Simulation summary

- B1 magnesium oxide, oxygen-site hydrogen ($\mathrm{H_{O}}$), charge +1, no free-carrier scattering, 1e20 defects/cm³: r2SCAN + T-matrix and Boltzmann transport (remark: this method missed its lab check on dopants that give free carriers) mean inverse phonon lifetime at 2 THz from the defect mass difference alone 0.029 ns⁻¹, mean inverse phonon lifetime at 3 THz from the defect mass difference alone 0.13 ns⁻¹, mean inverse phonon lifetime at 4 THz from the defect mass difference alone 0.37 ns⁻¹, mean inverse phonon lifetime at 6 THz from the defect mass difference alone 1.2 ns⁻¹, mean inverse phonon lifetime at 8 THz from the defect mass difference alone 1.5 ns⁻¹, mean inverse phonon lifetime at 12 THz from the defect mass difference alone 15 ns⁻¹
- clean TiN(100) surface, reaction MoO2Cl2 → MoO2Cl* + Cl* at a full inhibitor layer of acetylacetone (enol) (bound by Hacac → C5H7O2* + ½ H2; 3.4 per nm²), less one molecule per cell,, 1.78 nm² cell, gas at 10 Pa: transition-state theory on optB88-vdW//r2SCAN+rVV10 (remark: not checked against measurements; from a constrained structure, not a true saddle; its electronic state is in doubt; the rate leaves out the wait in a deeper state, so may be far too fast; the top may be a constrained point on the way into the layer; with estimated vibrations) lg(k$_{rev}$/s⁻¹), T = 400 °C -3.9, decadic logarithm of the reaction probability per incident molecule at 400 °C 0.0
- gaseous TiI2⁻, quartet, anion of: titanium diiodide: B2GP-PLYP-D3(BJ)//ωB97X-D3(BJ) (remark: a ground state's spin is unsure) E$_{elec}$(S = 1/2) − E$_{elec}$(S = 3/2) 0.29 eV
- hydroxylated monoclinic ZrO$_2$($\bar{1}$11) surface (4.5 bridging OH/nm²), C atom (in C7H12NOZr; bonded to H, 2 C and Zr; one of 5 alike) of the adsorbed product of the step O-Zr(C5H5)(NMe2)2* + H2O → O-Zr(C5H5)(NMe2)(OH)* + HNMe2 (earlier: ZrCp(NMe2)3 binds at O-H and loses NMe2 as HNMe2), coverage 0.75 per nm²: r2SCAN on r2SCAN+rVV10 geometries (remark: the product may have lower forms) ground-state Bader charge of C -0.20 e, q$_{Bader}$(C) with the core hole (hole charge included) -1.28 e, adsorbate's uptake of Bader electrons in response to core ionisation (overstates the charge transfer) 0.20, spread of the C 1s initial-state shifts across like atoms (highest minus lowest) 0.11 eV
- dangling bond of Si3≡Si• type near the Si(001)/Al$_2$O$_3$ interface, 0.9 Å into the Si from interface 1, the upper (001) face of Si against Al2O3, total charge 0, reaction: Si-H + H2O → Si-OH + H2: HISS (remark: one path at one site in one model; a route with other bond changes is lower; an end point may not be fully relaxed; more than one step, with one saddle converged; not checked against measurements) ΔE‡ (forward) 0.76 eV
- gaseous Cu(NMe2)2⁻, singlet, anion of: bis(dimethylamido)copper: ωB97X-D3(BJ) r(Cu-N) (center to ligand) 1.866 Å, angle N-Cu-N 178 °
- bare Ta(110), C atom (in C8H10O2Ru; bonded to 3 H and C; one of 2 alike) of the adsorbed product of the step Ru(dmbd)(CO)3 → Ru(dmbd)(CO)2* + CO* (dmbd = 2,3-dimethylbutadiene), coverage 0.81 per nm²: PBEsol ΔSCF on r2SCAN+rVV10 geometries (remark: its lab check passed, but had no case like this; the product may have lower forms; a charge-transfer final state, so the main line may lie higher) C 1s binding energy (referenced to the Fermi level, calibrated to one measured line) 285.05 eV
- asymmetric 40.5° grain boundary (5 -14 3)/(-5 -13 6) (Σ23) in L12 Al3Sc: LAK + Landauer transport (remark: the same calculation in r2SCAN missed its lab check on pure metals' clean boundaries) RA product 1.73 fΩ m², mean electron reflectivity seen from the (5 $\bar{1}$4 3) grain 49.9 %, mean electron reflectivity seen from the ($\bar{5}$ $\bar{1}$3 6) grain 49.5 %, area-normalized Landauer conductance 0.2880 ×10¹⁵ S/m²
- Cl–Rh pair (neutral atoms, isolated), lowest electronic state found, head-on collision, by centre-of-mass energy: scalar-relativistic MP2 (remark: not checked against measurements) minimum approach distance at an energy of 1000 eV 0.557 Å, minimum approach distance at an energy of 3000 eV 0.3815 Å
- a-InGaZnO (In:Ga:Zn = 2:2:1), O atom (bonded to 2 In and 1 Ga; 2.78 Å from the defect) at interstitial H (charge -1; as H on metal; nearest metals Ga at 1.6 Å, Ga at 2.4 Å, Zn at 2.5 Å, Zn at 3.0 Å and In at 3.5 Å): LAK on r2SCAN geometries (remark: such values missed their lab check; a learned potential made the glass; usually not the lowest form at this charge; includes a lasting rearrangement of the glass) C_Q(¹⁷O) 5.11 MHz
- amorphous InGaZnO$_4$ quenched at 3 K/ps, Ga atom (bonded to 4 O at 1.84 to 1.88 Å), defect-free, quenched sample 3: LAK on r2SCAN geometries (remark: such values missed their lab check; a learned potential made the glass) ⁷¹Ga quadrupole coupling C_Q (eQV_zz/h) 7.4 MHz
- electron-attachment-induced fragmentation of vapor-phase GeH$_3$Cl into GeH$_3$⁻ and neutral Cl: r2SCAN-D4//ωB97X-D3(BJ) (remark: not checked against measurements) thermochemical threshold E$_{th}$(0 K) 2.47 eV
- gaseous ScCl2I, name: dichloroiodoscandium: ωB97X-D3(BJ) harmonic frequency 1 of 6 (lowest to highest) 66 cm^-1, harmonic frequency 2 of 6 (lowest to highest) 69 cm^-1, harmonic frequency 3 of 6 (lowest to highest) 83 cm^-1, harmonic frequency 4 of 6 (lowest to highest) 264 cm^-1, harmonic frequency 5 of 6 (lowest to highest) 443 cm^-1, harmonic frequency 6 of 6 (lowest to highest) 492 cm^-1
- CO$_2$(ads) on CO-precovered Rh(111) with a CO areal density of 6.0 × 10^14 cm⁻², 1.01 nm² cell: rev-vdW-DF2 net QTAIM charge on the adsorbate 0.00 e, adsorption-induced work function change -0.19 eV, maximum harmonic vibrational wavenumber of the adsorbate 2340 cm^-1
- polar Pca2₁ phase of ZrO$_2$ with 12.5 cat.% La and compensating vacancies on 3.12% of O sites, stress-free, one quasi-random Zr28La4O62 cell, single domain, axis 1 the long one and 3 along the polarization as counted from fluorite: HSE06 (remark: not checked against measurements; the polar phase is strongly distorted; functionals disagree widely) piezoelectric tensor component e$_{33}$ -0.51 C/m²
- reaction [Ti(OH)$_4$(H$_2$O)$_2$] + C$_7$H$_6$O$_3$ ⇌ [Ti(C$_7$H$_4$O$_3$)(OH)$_2$(H$_2$O)$_2$] + 2 H$_2$O in aqueous solution, ligand, in any protonation state: salicylate: PBE0-D3(BJ)/SMD//B3LYP-D4 with no outer waters (remark: not checked against measurements, and ωB97M-V/SMD's mean absolute error on binding constants is 8.1 log units) log K at 25 °C 7.6
- gaseous BH(AsH3), name: (arsine)hydridoboron: CCSD(T)//ωB97X-D3(BJ) (remark: not checked against measurements; a ground state's spin is unsure; a species has a lower, rearranged form; the neutral has a lower form) ionization energy without geometry relaxation 7.04 eV, AIE (cation rearranges) 6.34 eV, adiabatic electron affinity EA_ad (anion undergoes rearrangement) 3.77 eV
- baddeleyite-type hafnium oxide, hafnium-site chromium ($\mathrm{Cr_{Hf}}$), charge -1, spin 3/2, about C1 symmetry, nucleus: O with 1 Cr at 1.92 Å and 2 Hf at 2.02 to 2.11 Å, 1.92 Å from the atom with the most spin: DD-PBE0 on HSE06 geometries isotropic hyperfine interaction with the oxygen-17 nucleus 3.42 MHz, ¹⁷O axial hyperfine parameter b with A∥ = a + 2b 1.82 MHz, ¹⁷O nuclear quadrupole coupling e²Qq/h -2.15 MHz, spin-up minus spin-down electron count in the atom's Voronoi cell 0.026 electrons
- α-cristobalite SiO$_2$(101) with a single-silanol surface concentration of 4.9 × 10¹⁴ cm⁻², reaction O-SiH3* + NH2 → O-SiH2* + NH3 (hydrogen abstraction by a radical; following O-H* + SiH3(NiPr2) → O-SiH3* + HNiPr2; the grafted Si is bonded to one O of the surface), 1.63 nm² cell: transition-state theory on HSE06-D3(BJ)//r2SCAN+rVV10 (remark: not checked against measurements; depends by tenths of an eV on whether the radical is hydrogen-bonded; depends on whether the radical takes a hydrogen bond) log10 of the barrier-crossing rate in s⁻¹ per vacant site from the gas phase at 100 °C and 1 Torr 4.5, log10 of the barrier-crossing rate in s⁻¹ per vacant site from the gas phase at 200 °C and 1 Torr 3.9, log10 of the barrier-crossing rate in s⁻¹ per vacant site from the gas phase at 300 °C and 1 Torr 3.6, log10 of the barrier-crossing rate in s⁻¹ per vacant site from the gas phase at 400 °C and 1 Torr 3.4, decadic logarithm of the unimolecular rate constant (s⁻¹) for reaction of the adsorbed complex at 100 °C 8.6, decadic logarithm of the unimolecular rate constant (s⁻¹) for reaction of the adsorbed complex at 200 °C 9.1
- fluorine-passivated Si(100)-2×1 surface with a single F on every dimer atom, C atom (in C7H5CoO2; bonded to O and Co) of reacted CoCp(CO)2 (inserted into a surface Si-Si bond), coverage 0.85 per nm²: r2SCAN+rVV10 (remark: other products may be lower) length of the C–O bond 1.15 Å, length of the C–Co bond 1.74 Å, height above the topmost non-hydrogen atom of the adsorbate-free surface 1.4 Å
- gaseous Hf(OH)2⁻, anion of: dihydroxohafnium: ωB97M-V//ωB97X-D3(BJ) multiplicity of the electronic ground state 2
- gaseous GaCl(OEt), name: chloro(ethoxo)gallium: ωB97M-V//ωB97X-D3(BJ) cation relaxation energy (E$_{relaxed}$ − E$_{neutral}$ geometry) -1.19 eV, E(anion, optimized) − E(anion, neutral geometry) -0.75 eV
- a-SiCN:H with 21 at.% H (modeled as Si$_{46}$N$_{32}$C$_{26}$H$_{28}$), reaction Si-H + HF → Si-F + H2 of one molecule with one Si-H bond, at one 1.49 Å bond picked as typical, with the attacked Si bonded to H at 1.49, N at 1.80, C at 1.88 and C at 1.96 Å, and the leaving H to 1 Si: rev-vdW-DF2 on r2SCAN+rVV10 geometries (remark: the same calculation in r2SCAN+rVV10 missed its lab check on reaction energies; the glass is a bond-switching model; this glass's gap and easiest reactions may be those of defects) overall reaction energy from the separated molecule and glass to the reacted glass and gaseous by-product (negative if exothermic) -1.41 eV
- am-Al$_2$O$_3$ with a surface OH concentration of 7.2 per nm²: r2SCAN ΔSCF on r2SCAN+rVV10 geometries (remark: one small patch, and a learned potential made the glass; the surface is metastable, as it has a lower form; its calibration, in a metal, may not carry over) interior Al 2p3/2 BE (depth ≈ 5 Å, vs. E$_{vac}$, one-point calibration to experiment) 79.20 eV
- PSG with a 1:8 P:Si atomic ratio (modeled as Si$_{32}$P$_4$O$_{74}$), reaction P-O + H2O → P-OH + H-O of one molecule with one P-O bond, at one 1.57 Å bond picked as typical, with the attacked P bonded to 4 O, and the leaving O to 1 P and 1 Si at an angle of 132° to the bond, with the molecule beside it, before it reacts: r2SCAN+rVV10 (remark: the glass is a bond-switching model) P(attacked)–O(leaving) distance 1.57 Å, P(attacked)–O(molecule) distance 5.87 Å, distance between the O of the molecule and the transferred H 0.98 Å, O(leaving)–H(transferred) distance 5.92 Å
- a-Ga$_2$O$_3$, O atom (neighbours Ga at 1.86 Å (which has 4 O), Ga at 1.89 Å (5 O), Ga at 1.98 Å (4 O); 2.69 Å from the defect) at interstitial H (charge -1; as H on metal; nearest metals Ga at 1.6 Å, Ga at 2.3 Å, Ga at 2.6 Å, Ga at 2.7 Å and Ga at 3.1 Å): r2SCAN (remark: such values missed their lab check; a learned potential made the glass; usually not the lowest form at this charge; includes a lasting rearrangement of the glass) C_Q(¹⁷O) 4.87 MHz, EFG asymmetry parameter η 0.67
- the gas-phase dissociation Mn(allyl) → Mn + allyl: CCSD(T)//ωB97X-D3(BJ) (remark: not checked against measurements) dissociation energy at 0 K 1.11 eV
- first transition state in the aqueous cleavage of the Si-Cl bond of Si(OSiH3)(OH)2-Cl (a cluster model of SiO2 with leftover Cl) by HF2⁻, 3 further explicit waters, etchant at 1 mol/L, associative path; at this point: Si-F forms: B3LYP-D4/C-PCM Si–Cl(leaving group) distance 2.173 Å, unsigned wavenumber of the imaginary mode 178 cm^-1, d(Si–F) of the forming bond 2.186 Å, ∠(forming bond, bond to LG) 175 °
- amorphous In-Ga-Zn oxide (In:Ga:Zn = 2:1:1), O atom (bonded to 2 In and 1 Ga; 3.86 Å from the defect) at interstitial H (charge +1; as a hydroxyl; nearest metals Ga at 2.3 Å, Zn at 2.5 Å, In at 2.7 Å, Ga at 2.7 Å and Zn at 2.8 Å): r2SCAN (remark: such values missed their lab check; a learned potential made the glass) C_Q(¹⁷O) 6.33 MHz, EFG asymmetry parameter η 0.48
- a-InGaZnO (In:Ga:Zn = 4:2:3), O atom (bonded to 2 In and 2 Ga; to 1 In and 2 Ga without the defect; 3.23 Å from the defect) at an O vacancy holding one H (charge -1; as H on metal; the missing O was bonded to 2 In and 1 Zn; nearest metals In at 1.7 Å, In at 2.1 Å, Zn at 2.1 Å, In at 3.4 Å and In at 3.5 Å): HSE06 on r2SCAN geometries (remark: such values missed their lab check; a learned potential made the glass; metals trap two of the electrons, and in HSE06 such forms are almost never as stable as charge +1; the sign means little, as η is near 1) C_Q(¹⁷O) 2.96 MHz
- Mo(N(CH$_3$)$_2$)4 on the Si termination of Mo$_3$Si(110): detailed balance with unit sticking on optB88-vdW//rev-vdW-DF2 (remark: the same calculation in rev-vdW-DF2 missed its lab check on binding energies; an adsorbed state has a lower form, perhaps behind a barrier) base-10 logarithm of the desorption rate constant in s⁻¹ at 200 °C 3.9, base-10 logarithm of the desorption rate constant in s⁻¹ at 300 °C 6.2, base-10 logarithm of the desorption rate constant in s⁻¹ at 400 °C 7.9
- indium zinc oxide (amorphous, 1 In per 3 Zn), O atom (bonded to 1 In and 4 Zn at 2.00 to 2.34 Å), defect-free, quenched sample 2: HSE06 on r2SCAN geometries (remark: such values missed their lab check; a learned potential made the glass) C_Q(¹⁷O) 2.41 MHz